At the DFT (r2SCAN) level, V6PdPt in Pm-3 shows a density ρ of 9.192 g/cc, an average nearest-neighbor distance ⟨d_NN⟩ of 2.460 Å, a unit-cell parameter a of 4.787 Å and a mean distance d_avg of the 12 nearest atoms from the Pt site of 2.675 Å.